Simulation summary

a-HfO₂ with a largely disordered SrW metal gate, interfacial oxygen 2 nm⁻²; r²SCAN (remark: a learned potential made the glass; this method failed its lab check); effective metal work function 3.301 eV
CaTi on amorphous ZrO2; r²SCAN (remark: a learned potential made the glass; this method failed a lab check: effective work function on HfO₂); effective metal work function 3.563 eV